DFT results

Within BEEF-vdW, Cs replacing Ba (8-fold site) in tribarium silicate (Ba3SiO5) [I4/mcm, No. 140] (1 in every 12 substituted) (remark: doubtful: the moment doesn't fit the electron count, so bands are partly filled on this k-mesh) is found to have a theoretical largest spacing between adjacent energy levels near the Fermi level of 3.692 eV and a theoretical energy separation between the highest filled and lowest empty states of 0.000 eV.